At the r²SCAN on HSE06 geometries level, the complex formed by a substitutional C impurity at the Al site and a substitutional Zr impurity at the Al site in α-alumina [R-3c] (charge -1, spin 1/2, about C1 symmetry, nucleus: O with 3 Al at 1.76 to 1.84 Å, 2.49 Å from the atom with the most spin) (remark: this charge is never the stable one) shows a quadrupole coupling eQVzz/h of ¹⁷O of 2.44 MHz and a net spin on the atom (in its Voronoi cell) of 0.046 electrons.
At the r²SCAN on HSE06 geometries level, Ga on Zr's site next to Si on Zr's site in monoclinic ZrO2 [P21/c] (charge 0, spin 1/2, about C1 symmetry, nucleus: O with 1 O at 2.13 Å and 3 Zr at 2.16 to 2.22 Å, with the most spin) (remark: a lower, rearranged state exists) shows a quadrupole coupling eQVzz/h of ¹⁷O of -7.46 MHz and a net spin on the atom (in its Voronoi cell) of 0.538 electrons.